First-principles data

At the harmonic transition-state theory on RPBE//rev-vdW-DF2 level, the reaction Si(CH3)3(N(CH3)2)* → Si(CH3)3* + N(CH3)2* on Mo(110) (remark: a lower path, on which other bonds change too, may exist; only an estimate, as no saddle converged) shows a log10 of the backward rate constant in s⁻¹ (300 °C, per site at unit coverages) of -6.2 and a log10 of the reaction probability per collision from the gas (300 °C) of -20.8.
According to PBE0-D3(BJ)/SMD//B3LYP-D4, the aqueous oxidation of the Si-B bond of Si(OH)3-BH3⁻ (a cluster model of boron-doped silicon) by peracetic acid (concerted oxidation with 3 additional explicit waters, etchant concentration 1 mol L⁻¹) (remark: this method missed its lab check; the change with temperature is unreliable) has a log10 of the Eyring rate per bond in s⁻¹ (80 °C, 1 mol/L of etchant) of -1.6.
At the DFT-r2SCAN level, an O atom (bonded to 1 Ga and 2 Zn; to 1 In, 1 Ga and 2 Zn without the defect; 2.25 Å from the defect) at interstitial H (charge -1; as a hydroxyl; nearest metals Zn at 2.4 Å, Ga at 2.6 Å, In at 2.6 Å, In at 2.9 Å and Zn at 3.2 Å) in amorphous InGaZnO₄ (remark: such values missed their lab check; a learned potential made the glass; it may ionize in a larger cell; metals trap two of the electrons, and in HSE06 such forms are almost never as stable as charge +1; includes a lasting rearrangement of the glass) shows a quadrupole coupling C_Q of ¹⁷O of 3.54 MHz and a field-gradient asymmetry η of 0.69.
At the DFT-PBEsol level, anatase TiO2 with 1 Mg for Ti and 1 W for Ti in 8 formula units (lowest arrangement found, stress-free, space group P-42m) (remark: not checked against measurements) shows a lowest zone-center optical phonon (24-atom cell, no LO-TO splitting) of 66 cm-1 and a highest zone-center optical phonon (24-atom cell, no LO-TO splitting) of 859 cm-1.
According to DFT-r2SCAN, an extra La atom in amorphous SiO2 with one OH group to six Si (charge +3, mean over cells' lowest sites) (remark: the glass is a bond-switching model) has a Bader charge of La of 2.36 e and a net spin moment of 0 μB.
According to r2SCAN+rVV10, the reaction Ta(NMe2)5 → Ta(NMe2)4* + NMe2* (Ta(NMe2)5 = pentakis(dimethylamido)tantalum) at a full inhibitor layer of acetic acid (bound by AcOH → C2H3O2* + ½ H2; 7.4 per nm²), less one molecule per cell, on pristine W(110) (supercell area of 1.48 nm²) (remark: not checked against measurements; from a constrained structure, not a true saddle; the inhibitors move aside, over an unknown barrier) has a transition-state energy (relative to the separated reactants) of 6.23 eV, an activation barrier (from the adsorbed state) of 6.83 eV and a shift of the transition-state energy by the inhibitor (inhibited less uninhibited surface, each at its best site) of 8.77 eV.
At the optB88-vdW//r2SCAN+rVV10 level, the reaction Mo(NtBu)2(NMe2)* + H2 → MoH(NtBu)2* + HNMe2 on a-SiO₂ (4.1 OH/nm²) after the reaction O-H* + Mo(NtBu)2(NMe2)2 → O-Mo(NtBu)2(NMe2)* + HNMe2 (supercell area of 1.45 nm²) (remark: not checked against measurements; one patch of a glass that a learned potential made; the slab has a lower form) shows an activation barrier (from the adsorbed state) of 1.30 eV, a transition-state energy (relative to the separated reactants) of 1.20 eV, a reaction energy (from the separated reactants to the adsorbed products) of -0.14 eV, a reaction energy (from the separated reactants to the separated products) of 0.93 eV and a desorption energy of the gaseous product of 1.07 eV.
At the transition-state theory on PBEsol with r2SCAN+rVV10's prefactor level, an isolated Au adatom at the A step of stepped Cu(111) (square microfacet) (remark: the same calculation in r2SCAN+rVV10 missed its lab check on barriers) shows a rate per path of descending the step by a hop (25 °C) of 4000 s⁻¹, a rate per path of descending the step by a hop (100 °C) of 200000 s⁻¹, a rate per path of descending the step by a hop (250 °C) of 1.8e+07 s⁻¹ and a rate per path of descending the step by a hop (400 °C) of 2.1e+08 s⁻¹.
At the PBE0-D3(BJ)//ωB97X-D3(BJ) level, the gas-phase dissociative ionization e⁻ + GeCl3(OPh) → GeCl3 + OPh⁺ + 2 e⁻ (remark: not checked against measurements) shows a thermochemical threshold energy at 0 K of 11.38 eV.
At the ωB97X-D3(BJ) level, gaseous Zr(NH2)2⁻ (doublet, anion of: diamidozirconium) shows a Zr-N distance (center to ligand) of 2.070 Å and a N-Zr-N angle of 136 degrees.
At the PBE0-D3(BJ)//ωB97X-D3(BJ) level, gaseous AlCl2(NiPr2) (name: dichloro(diisopropylamido)aluminium) (remark: not checked against measurements) shows an adiabatic ionization energy of 7.64 eV, an adiabatic electron affinity of 0.78 eV and an anion vertical detachment energy of 1.95 eV.
According to B2GP-PLYP-D3(BJ)//ωB97X-D3(BJ), the gas-phase dissociative ionization e⁻ + i-C3F7CN → (CF3)2CCN + F⁺ + 2 e⁻ (parent molecule: heptafluoroisobutyronitrile) (remark: this method's mean absolute error is over its lab check's limit) has a thermochemical threshold energy at 0 K of 21.47 eV.
At the LC-ωPBE-D3(BJ)/SMD//B3LYP-D4 level, the aqueous reaction H3PO4 + Zn(OH)(OIn(OH)2(H2O))(H2O)2 → Zn(OH)(OP(O)(OH)2)(H2O)2 + In(OH)3(H2O) (non-ionized species at 1 mol·L⁻¹ in pure water, solvent not modeled explicitly) (remark: checked against only a few measurements) shows a Gibbs energy of reaction at 25 °C of -15.5 kJ/mol.
According to r2SCAN ΔSCF on r2SCAN+rVV10 geometries, an N atom (in C8H25MoN4; bonded to 2 C and Mo; N-C 1.45 Å, N-Mo 2.02 Å) of reacted Mo(NMe2)4 (turned into C8H25MoN4 (with H from the slab, on Ru)) on Ru(0001) with 1 ML of H in fcc sites (adsorbed at a surface density of 0.99 × 10¹⁴ per cm²) (remark: its lab check passed, but had no case like this; other products may be lower) has a core-level N 1s binding energy (from the Fermi level, calibrated to one measured line) of 397.60 eV.
At the scalar-relativistic LDA level, the He–Bi pair (neutral atoms, isolated) (lowest electronic state found, relative to the separated-atom limit) (remark: not checked against measurements) shows an interaction energy (0.1 Å apart) of 10043.7 eV, an interaction energy (0.125 Å apart) of 6829.2 eV, an interaction energy (0.15 Å apart) of 4852.7 eV, an interaction energy (0.2 Å apart) of 2709.1 eV, an interaction energy (0.25 Å apart) of 1685.2 eV and an interaction energy (0.3 Å apart) of 1123.1 eV.
At the a collision-limit estimate on PBE0-D3(BJ) level, the gas-phase reaction Si(NMe2)(OiPr)3 → Si(NMe2)(OiPr)2 + OiPr (remark: not checked against measurements) shows a log10 of an upper bound on the high-pressure rate constant in s⁻¹ (200 °C) of -33.5, a log10 of an upper bound on the high-pressure rate constant in s⁻¹ (300 °C) of -24.0 and a log10 of an upper bound on the high-pressure rate constant in s⁻¹ (400 °C) of -17.3.
At the ωB97M-V//ωB97X-D3(BJ) level, gaseous GaCl(dmae) (name: chloro(2-dimethylaminoethoxo)gallium) (remark: not checked against measurements) shows an adiabatic electron affinity of 2.03 eV.
According to DFT (LDA), antipolar orthorhombic Pbca HfO₂ with cation fractions of 6.25% lanthanum and 3.12% tungsten (zero external stress, random alloy modelled by one Hf₂₉La₂WO₆₄ SQS) (remark: not checked against measurements) has a shortest edge of the pseudocubic cell of 4.990 Å, a middle edge of the pseudocubic cell of 5.037 Å and a longest edge of the pseudocubic cell of 5.199 Å.
According to DFT-PBEsol, the band of the symmetric Hf-Cl stretch of Cl bonded to Hf (one mode per cell) at the reacting site after the step O-H* + HfCl4 → O-HfCl3* + HCl on hydroxylated cubic bixbyite In₂O₃(111) at a bridging OH coverage of 3.4 per nm² (simulation cell of 1.8 nm²) (remark: not checked against measurements; the product may have lower forms; less sure, as it couples to atoms that were held) has an infrared intensity (per cell, field normal to the surface) of 8.6 km/mol.
At the r2SCAN + Boltzmann transport with a constant relaxation time level, intermetallic Ti₂Pd₃ [Cmcm, orthorhombic] (r2SCAN-relaxed structure, c < b < a) (remark: this method missed its lab check on Hall coefficients for a constant mean free path; the mean Hall coefficient's sign depends on the scattering that is assumed) shows an ordinary weak-field Hall coefficient at 295 K (negative if electron-like) (field along a) of 1.63 ×10⁻¹⁰ m³/C, an ordinary weak-field Hall coefficient at 295 K (negative if electron-like) (field along b) of -2.00 ×10⁻¹⁰ m³/C, an ordinary weak-field Hall coefficient at 295 K (negative if electron-like) (field along c) of -5.65 ×10⁻¹⁰ m³/C and an ordinary weak-field Hall coefficient at 295 K (negative if electron-like) (averaged over directions) of -2.01 ×10⁻¹⁰ m³/C.
At the r2SCAN + a Boltzmann size-effect model level, intermetallic Zr₂Al [I4/mcm, tetragonal] ((001) single crystal, in-plane transport perpendicular to [100], fully diffuse surface scattering (p = 0)) (remark: not checked against measurements; its bulk resistivity comes from a calculation that missed its lab check) shows a thin-film resistivity at 295 K (5 nm thick) of 61.6 μΩ cm, a thin-film resistivity at 295 K (10 nm thick) of 57.1 μΩ cm and a thin-film resistivity at 295 K (20 nm thick) of 54.7 μΩ cm.
At the scalar-relativistic ωB97M-V level, the Na–Te pair (neutral atoms, isolated) (lowest-energy spin-unrestricted solution found) (remark: unlike r2SCAN's) shows a net number of unpaired spins (0.3 Å apart) of 1.
At the ωB97M-V//ωB97X-D3(BJ) level, gaseous Ga(CH3CH)(C2H5)2 shows a ground-state spin multiplicity of 2.
At the r2SCAN+rVV10 level, a C atom (bonded to O and Co; one of 2 alike) of intact adsorbed Co(CO)3(NO) on clean (010)-oriented NiSi surface (Pnma convention, b shorter than a and c) (adsorbed at a surface density of 0.89 × 10¹⁴ per cm²) (remark: the thin slab distorts; the surface is metastable, as it has a lower form; partly dissociated, with a bond stretched by over 18%; a bond of the surface opens) shows a bond length C-O of 1.14 Å, a bond length C-Co of 1.75 Å and a height above the adsorbate-free surface's top heavy atom of 2.7 Å.